{"compound": "adsorbate-free Mo(110)", "system": "I atom (bonded to 3 Mo of the surface; one of 4 alike) of reacted SiI4 (split into Si (on Mo) and 4 × I (on Mo)), coverage 0.89 × 10¹⁴ cm⁻²", "method": "r²SCAN ΔSCF on r²SCAN+rVV10 geometries", "remark": "not checked against measurements; other products may be lower", "I 3d5/2 binding energy shift relative to I bonded to Si in gas-phase SiI₄ (work function of the adsorbate-free surface added) [eV]": -1.83, "I 3d5/2 BE shift, initial-state part (adsorbate-free surface WF added, reference: I bonded to Si in gas-phase SiI₄) [eV]": 0.79, "I 3d5/2 BE shift due to final-state effects, referenced to I bound to Si in SiI₄ vapor (WF of the adsorbate-free surface added to the BE) [eV]": -2.62}